{"formula": "hexagonal LaRu3Si2", "sg": "P6/mmm", "case": "uniaxially strained by +3% along [0001], zero transverse strain", "xc": "MACE-MPA-0 (machine-learned potential)", "remark": "without LO-TO splitting", "highest zone-center phonon frequency [cm⁻¹]": 348}
{"formula": "Sn5Si9", "sg": "R3m", "xc": "MACE-MPA-0 (machine-learned potential)", "remark": "without LO-TO splitting", "highest zone-center phonon frequency [cm⁻¹]": 400}
{"formula": "rhombohedral LaNaO2", "sg": "R-3m", "xc": "GGA-PBE", "remark": "without LO-TO splitting", "highest zone-center phonon frequency [cm⁻¹]": 469}
{"formula": "hcp titanium", "xc": "GFN1-xTB (tight binding)", "remark": "without LO-TO splitting", "highest zone-center phonon frequency [cm⁻¹]": 305}
{"formula": "rhombohedral Nb2CGe", "sg": "R-3m", "xc": "SevenNet-0 (machine-learned potential)", "remark": "without LO-TO splitting", "highest zone-center phonon frequency [cm⁻¹]": 525}
{"formula": "orthorhombic Co7FeNi8", "sg": "Fmmm", "xc": "MACE-MPA-0 (machine-learned potential)", "remark": "without LO-TO splitting", "highest zone-center phonon frequency [cm⁻¹]": 278}
{"formula": "cubic antiperovskite Ba3NAs", "case": "under uniaxial strain of -0.5% in the [111] direction", "xc": "PET-OMat-S (machine-learned potential)", "remark": "without LO-TO splitting", "highest zone-center phonon frequency [cm⁻¹]": 117}
{"formula": "tetragonal AgAl3", "sg": "P4/mmm", "xc": "MACE-MPA-0 (machine-learned potential)", "remark": "without LO-TO splitting", "highest zone-center phonon frequency [cm⁻¹]": 251}